Simulation summary

(110) GeSiC surface [I4_1md, No. 109], thickness t = 14.2 Å
functional: PBEsol
ionisation energy: 5.16 eV

SnGeS3 [P2_1/c, No. 14], 2D form, 1L nanosheet
functional: LDA
ionisation energy: 5.52 eV

(11-20) In2AlNAs2 surface [P3m1, No. 156], thickness t = 3.9 Å
functional: SG4
ionisation energy: 5.25 eV

(100) BaSnNb2O8 surface [C2/m, No. 12], thickness t = 4.5 Å
functional: r2SCAN+rVV10
ionisation energy: 6.15 eV

CaInBr3, (010)-oriented slab, ca. 14 Å thick, outermost indium exchanged for lithium
functional: PBEsol
ionisation energy: 6.01 eV

(010) ordered Cd0.25Zn0.75S surface [Cm, No. 8], thickness t = 7.7 Å
functional: GAM
ionisation energy: 6.26 eV

(110) ordered NaBr0.2I0.8 surface [I4/mmm, No. 139], thickness t = 12.7 Å
functional: LDA
ionisation energy: 6.34 eV

YHSe2, neutral selenium vacancy (3-fold site) in a sheet, simulation box of 32 atoms
functional: r2SCAN+D3(BJ)-ATM
remark: doubtful
ionisation energy: 6.36 eV

Ag2TeCl6 [R-3], sheet, 2 layers
functional: LDA
ionisation energy: 7.03 eV

BaCa3Ge2 [Pmc21], (010) surface, 9.0 Å film
functional: r2SCAN
ionisation energy: 2.74 eV

(010) BeHgS2 surface [Pmn2_1, No. 31], thickness t = 22.9 Å
functional: HISS
ionisation energy: 6.25 eV

(11-20) Na2Li2CaBi2 surface [R-3m, No. 166], thickness t = 9.9 Å
functional: r2SCAN
ionisation energy: 3.76 eV

Mg2CdZnO4 [P3m1], (11-20) surface, 6.7 Å film
functional: PBEsol
ionisation energy: 5.70 eV

CuIrS2 [P21/m], (110) surface, 12.2 Å film
functional: r2SCAN
ionisation energy: 5.41 eV

(100) Mg2ZnO3 surface [P4/nmm, No. 129], thickness t = 9.0 Å
functional: HSE06
ionisation energy: 5.41 eV

(001) copper(II) tantalate surface [P-1, No. 2], thickness t = 11.9 Å
functional: HSE06
remark: not the ground state
ionisation energy: 6.56 eV